DFT results

triclinic TiGeSi2N4O2 in P1 by DFT-PBE → energy relative to the composition-weighted average of GeSiN2O and TiSiN2O in their Cc forms 9.092 meV/atom